How well do first-principles methods describe spinel CdGa2O4?

### Density
| source | value | notes |
|---|---|---|
| r2SCANh | 6.63 g/cm³ | calculated |
| hybrid DFT (HSE06) | 6.57 g/cm³ | calculated |
| DFT (PBE) | 6.291 g/cm³ | calculated |
| DFT (PBEsol) | 6.513 g/cm³ | calculated |
| r2SCAN+rVV10 | 6.62 g/cm³ | calculated |
| DFT (r2SCAN) | 6.57 g/cm³ | calculated |
| experiment | 6.62 g/cm³ | spinel, X-ray density |